## Cu [Fm-3m], in hydrostatic tension
DFT (PBEsol) results
hydrostatic tensile stress at a mean linear strain of 12%: 24.0 GPa
hydrostatic tensile stress at a mean linear strain of 14%: 24.2 GPa
hydrostatic tensile stress at a mean linear strain of 16%: 24.0 GPa
hydrostatic tensile stress at a mean linear strain of 18%: 23.5 GPa

## C [Fd3̄m], under negative hydrostatic pressure
RPBE results
hydrostatic tensile stress at a mean linear strain of 0.8%: 9.59 GPa
hydrostatic tensile stress at a mean linear strain of 2%: 22.3 GPa
hydrostatic tensile stress at a mean linear strain of 4%: 39.4 GPa
hydrostatic tensile stress at a mean linear strain of 6%: 52.4 GPa
hydrostatic tensile stress at a mean linear strain of 8%: 62.0 GPa
hydrostatic tensile stress at a mean linear strain of 10%: 68.7 GPa

## MoSi₂ [I4/mmm], C11b structure, under hydrostatic tensile stress
DFT (PBEsol) results
hydrostatic tensile stress at a mean linear strain of 12%: 33.5 GPa
hydrostatic tensile stress at a mean linear strain of 14%: 33.0 GPa

## TaN [P6̄m2], WC-type structure, in hydrostatic tension
DFT (PBEsol) results
hydrostatic tensile stress at a mean linear strain of 0.8%: 8.25 GPa
hydrostatic tensile stress at a mean linear strain of 2%: 18.9 GPa
hydrostatic tensile stress at a mean linear strain of 4%: 33.0 GPa
hydrostatic tensile stress at a mean linear strain of 6%: 43.2 GPa
hydrostatic tensile stress at a mean linear strain of 8%: 50.4 GPa
hydrostatic tensile stress at a mean linear strain of 10%: 55.1 GPa